RPBE//r²SCAN+rVV10 predicts that the etch step (*O)GeF3 + HF(g) → *OH + GeF4(g) (HF breaking the last Ge-O back bond; once the site has reacted with 2 HF; Ge in place of the reacting Si atom; the site also has a dative bond to *OH) on hydroxylated α-cristobalite SiO2(101) (4.9 OH/nm², single silanols) (computational cell spanning 1.63 nm² in the surface plane) (remark: not checked against measurements; the reference surface relaxed to a lower form) has an adsorption energy ΔE_ads of the unreacted species (more negative = more strongly bound) of -0.24 eV, a ΔE (separated reactants → separated products) of -0.50 eV and an energy of reaction for the most favourable site examined, with reactants and products at infinite separation of -0.51 eV.
r²SCAN+rVV10 predicts that the reaction SiHCl3(g) → SiCl3* + H* (dissociative adsorption) at two bonded surface atoms (bare Si and bare Si) on otherwise H-terminated Si(110) (cell cross-section 1.25 nm² parallel to the surface) (remark: not checked against measurements) has an E_ads of the unreacted molecule (negative = bound) of -0.37 eV and a reaction energy from separated reactants to product of -2.28 eV.
r²SCAN+rVV10 gives the reaction Si2H6(g) → Si2H5* + H* (dissociative adsorption) at the two atoms of one dimer (bare Ge and bare Ge) on clean Si(001)-2×1 (2.36 nm² cell) (remark: not checked against measurements) an E_ads of the unreacted molecule (negative = bound) of -0.61 eV and a reaction energy from separated reactants to product of -1.92 eV.